Simulation summary

| Crystal | Space group | Case | Theory | Remark | Result |
|---|---|---|---|---|---|
| reaction SiH2Cl2* → SiHCl2* + H* on Ni/Si-terminated NiSi(111) precovered with 1.9 acac per nm² | - | 1.54 nm² cell, acac: acetylacetonate | harmonic transition-state theory on r2SCAN+rVV10//rev-vdW-DF2 | the same calculation in rev-vdW-DF2 missed its lab check on clean surfaces' barriers | log10 kf(200 °C) in s⁻¹ 13.0; log10 kf(300 °C) in s⁻¹ 13.0; log10 kf(400 °C) in s⁻¹ 13.0; common logarithm of the rate constant of the back reaction in s⁻¹ per site, at 300 °C and unit coverages 3.9; log10 of the reactive sticking coefficient at 300 °C, neglecting site blocking by the layer 0.0 |
| the gas-phase reaction Al(N(CH3)2)(CH3)2 → Al(N(CH3)2)(CH3) + CH3 | - | - | RPBE//PBE0-D3(BJ) | not checked against measurements | ΔrH(298 K) 306.8 kJ mol⁻¹ |
| gaseous OsCl4 | - | name: osmium tetrachloride | ωB97M-V//ωB97X-D3(BJ) | a ground state's spin is unsure | Cl 3p character of the orbital vacated on vertical ionization 52 %; Os 5d character of the orbital vacated on vertical ionization 46 %; root-mean-square radius of the orbital emptied on vertical ionisation 1.9 Å |
| Si(111) with one Cl on each top Si atom | - | etch step (*Si)3SiCl + HF(g) → (*Si)2SiClF + *SiH (HF breaking the Si-Si back bond), 1.15 nm² cell | r2SCAN+rVV10 | not checked against measurements; other bonds change too | reaction energy from the separated reactants to the product 0.16 eV |
| tungsten disilicide | I4/mmm, No. 139 | C11b structure | r²SCAN | - | Bader charge of Si (on the site beside 5 Si and 5 W) -0.04 e; Bader charge of W (on the site beside 10 Si) 0.08 e |
| rutile TiO2 supercell (8 formula units) containing 1 oxygen vacancy and 2 Al substituting for Ti | - | lowest arrangement found, (100) film at -2% biaxial strain, space group P1, the ideal rutile cell's axes | PBEsol | not checked against measurements | cell parameter a 4.657 Å; cell length b 4.458 Å; lattice parameter c 2.889 Å; V_cell/Z 29.97 Å^3; maximum angular distortion of the unit cell from 90° 1.8 ° |
| gas-phase ion-pair formation e⁻ + GaH3(NHMe2) → GaH3⁻ + HNMe2⁺ + e⁻ | - | - | r2SCAN-D4//ωB97X-D3(BJ) | not checked against measurements | thermodynamic energy threshold E_thr at 0 K 8.59 eV |
| stepped 4H-SiC(0001) surface with bilayer steps, H-terminated except at the reaction site | - | reaction C3H8(g) → CH(CH3)2* + H* (dissociative adsorption; CH(CH3)2 goes to the Si atom and H to the C atom) at an atom of a step's edge and a top atom bonded to it (bare C and bare Si), 2.62 nm² cell | transition-state theory on HSE06-D3(BJ)//r2SCAN+rVV10 | r2SCAN+rVV10 missed its lab check on barriers | lg(k/s⁻¹), adsorbed state → TS, at 1100 °C 9.2; lg(k/s⁻¹), adsorbed state → TS, at 1350 °C 9.8; lg(k/s⁻¹), adsorbed state → TS, at 1600 °C 10.3 |
| H interstitial in amorphous Ga-Zn-O (Ga:Zn = 1:1) | - | 32 sampled sites that can trap electrons, Fermi level at the conduction band minimum | HSE06 | a learned potential made the glass | sites stable in the +1 charge state, as a share of all sites 97 %; sites stable in the -1 charge state, as a share of all sites 3 % |
| aqueous cleavage of the Si-O bond of Si((CH2)3NH2)(OH)2-OSiH3 (a cluster model of a low-k film or a silane's monolayer) by HF with H3O⁺ | - | 3 further explicit waters, etchant at 1 mol/L, its parts already together, associative path | ωB97M-V/SMD//B3LYP-D4 | this method missed its lab check | electronic energy of the reactant complex relative to the isolated reactants -123.8 kJ mol⁻¹; electronic energy of the first transition state (Si-F bond formation) relative to the separated reactants -82.4 kJ mol⁻¹; electronic energy of adduct IM1 with respect to the separated reactants -96.4 kJ mol⁻¹; TS2 electronic energy (H transfer, vs. free reactants) -98.1 kJ mol⁻¹; electronic energy change on forming the second intermediate (an adduct) from the isolated reactants -107.7 kJ mol⁻¹; E_elec(TS3, Si–O cleavage) − ΣE_elec(isolated reactants) -99.5 kJ mol⁻¹ |
| amorphous In-Ga oxide (In:Ga = 1:1) | - | O atom (bonded to 3 In and 1 Ga at 1.97 to 2.26 Å), defect-free, quenched sample 4 | LAK on r2SCAN geometries | such values missed their lab check; a learned potential made the glass | ¹⁷O quadrupole coupling constant (C_Q) 2.19 MHz |
| first TS in the Nb-O bond-breaking reaction of HF2⁻(aq) with the Nb2O5 model cluster NbO(OH)2-ONbO(OH)2 | - | 3 further explicit waters, etchant at 1 mol/L, a path on which the metal first binds the new group; at this point: Nb-F forms and H transfer | B3LYP-D4/C-PCM | - | length of the Nb–O bond to the leaving group 1.959 Å; magnitude of the imaginary vibrational frequency 95 cm⁻¹; Nb-F distance (forming bond) 3.010 Å; angle between the incoming and leaving groups at the reaction center 80 ° |